When an unsupported 6-cation-layer ZrO₂ (001) slab cleaved from the antipolar Pbca phase (indexed using lattice constants 10.1 × 5.3 × 5.1 Å, uncoated, 1 V_O and 1 Zr-site Sr per lateral cell of 53 Å², dopants confined to the outermost cation plane) is calculated with PBEsol on r²SCAN+rVV10 geometries (remark: not checked against measurements), the energy of solution of rock-salt SrO with formation of monoclinic ZrO₂ is -1.100 eV per Sr and the change in vacuum-level offset upon doping (face nearer the dopants minus far face) is -0.58 eV. We ran r²SCAN on r²SCAN+rVV10 geometries on an unsupported (111) nanosheet comprising 6 cationic layers of orthorhombic Pca21-Hf₀.₅Zr₀.₅O₂ (polar axis c, Hf and Zr in alternate planes, with 1 × (OH⁻ added on the positive face and H⁺ added on the negative face), doped with 1 Sr for Hf and 1 O vacancy per 45 Å² cell, dopants in the outermost cation layer at the polarization's negative face) (remark: not checked against measurements; includes a lasting rearrangement of the host) and found that its energy of solution of rock-salt SrO with formation of monoclinic HfO₂ is -1.375 eV per Sr.